Computed values

* Na₂Li₇As₃ [P4/mmm]: r2SCAN, of the electrons alone, at long wavelengths optical index n 2.648, n_max − n_min 0.004